Q: What does r²SCAN give for Na2Pt2In [P4/mbm]?
A: The volume is 21 Å³ per atom.

Task: estimate the r2SCAN+rVV10 result for LuAsO4 [I41/a].
Answer: magnetic moment 0.0 μB per atom

Task: estimate the r²SCAN result for GaCuGeS4 [I-4].
Answer: shear modulus 34 GPa and Young's modulus 83 GPa

Q: What does r2SCAN fit to orders, mean field give for LiFeS2 [I-42d] (transition: Néel)?
A: The mean-field Néel temperature by the fit to orders is 1907 K.